Simulation summary

At the r2SCAN + spin-orbit coupling level, AgK<sub>3</sub>Se<sub>2</sub> in #167 shows a VB spin splitting of 0.00 meV, a linear spin-splitting coefficient for holes of 0.00 eV Å, a conduction-band spin splitting of 0.00 meV and a spin-splitting coefficient α for conduction electrons of 0.00 eV Å.